formula	space group	case	functional	density of states N(E) averaged over approximately EF ± 0.2 eV [states/eV per atom]
B19 MoRh	Pmma	(100) surface, 13.1 Å film	HSE03	0.684
Nb₅SiAs₂	I4/mcm	(100) facet, 10.0 Å thick film	hybrid DFT (HSE06)	0.442
NiAuIn2	-	(11-20) film, about 8 Å thick, with Al for the outermost In	DFT-PBEsol	0.482
PtCaP	P6̄m2	(112̄0) facet, 16.1 Å thick film	vdW-DF	0.522